First-principles data

PBEsol gives NiCo<sub>2</sub>Pd [P4mm] a longitudinal speed of sound in a polycrystal of 5.984 km/s, a transverse speed of sound in a polycrystal of 3.203 km/s and an elastic Debye temperature of 471.0 K.
TASK predicts that TiMoCu [P4/nmm] ((100) plane strained biaxially by +0.75%) has a calculated band gap of 0.00 eV.
LAK predicts that BaLuTe<sub>2</sub> [P4/mmm] (in the BaLaTe<sub>2</sub> lattice) has a calculated band gap of 0.00 eV.
r²SCAN+D4 predicts that BaSrAlGa<sub>3</sub>O<sub>8</sub> [P3] has a mean electronic relative permittivity of 3.171, a long-wavelength refractive index (mean over directions) of 1.781 and a birefringence (extraordinary less ordinary index) of -0.052.
LDA predicts that Ti<sub>6</sub>PdAg [Pm-3] has a formation energy of -0.23 eV/atom.
vdW-DF-C09 gives CuSiO3 [Pmma] (remark: not the ground state) a magnetic moment of 0.00 μB/atom.
TM predicts that VTi<sub>2</sub>SiC<sub>4</sub> [P3m1] (remark: doubtful: the cell isn't fully relaxed) has a density of states within about 0.2 eV of the Fermi level of 0.404 states/eV per atom.
RS-DDH predicts that GeSi<sub>5</sub>C<sub>6</sub> [C222] has a calculated band gap of 2.35 eV.